DFT results

CH₂C(O)CHC(CH)O* + O* → CH₂C(O)CHC(C)O* + OH* step on the (0001) surface of Ru
functional: optB88-vdW//rev-vdW-DF2
remark: not checked against measurements
reaction energy for separately adsorbed reactants and products: 0.54 eV